First-principles data

Au1 Mg1 Pd1 Y1, (110) film, ~12 Å thick, outermost Au replaced by Cu; WC; workfunction 2.90 eV
Sc5ZrP6 (space group C2/m), (010) surface, 5.6 Å film; DFT-r2SCAN; theoretical energy band gap 0.00 eV
MgCdZn3Te5 (space group Imm2); DFT-PBEsol; V/N 30.1 Å^3/atom
monoclinic ordered Mg0.6Zn0.4 (space group C2/m), Cu incorporated on the Zn sublattice, 1-in-12 replacement; r2SCAN+SOC; density of states within about 0.4 eV of the Fermi energy 0.286 states/eV per atom
SnCoGe (space group F-43m), Pb substituting for Ge, 1 in 8; HISS; density of states within about 0.4 eV of the Fermi energy 0.356 states/eV per atom
stannite Cu2CdSiTe4, W incorporated on the Cd sublattice, 1-in-4 replacement; DFT-r2SCAN (remark: doubtful: the moment doesn't fit the electron count, so bands are partly filled on this k-mesh); cell spin magnetic moment 1.852 Bohr magnetons; maximum local spin moment 1.068 Bohr magnetons
hexagonal Ba1 Ge2 Ni3 (space group P63/mmc), neutral Ge antisite on the Ni site (12-fold site), 36-atom supercell, referenced to the pure elements; DFT-PBEsol; E_form 0.12 eV
Ta4Al5 (space group I4/mmm), (100) surface, 8.8 Å film; DFT-r2SCAN; E_surf 2.07 J/m²
CuAgHgSiS4 (space group Pc); evGW0@r2SCAN; theoretical energy band gap 1.30 eV
Ca (calcium), (0001) film, ~13 Å thick, outermost Ca replaced by La; EV93; workfunction 2.61 eV
CV2 (space group P-3m1), Bi substituting for V, 16.7% Bi; r2SCAN+SOC; density of states within about 0.4 eV of the Fermi energy 0.547 states/eV per atom
monoclinic Ag1 Au1 Ge4 P4 (space group P2/c); PET-OMAD-S (machine-learned potential); formation energy from the elements 0.13 eV atom⁻¹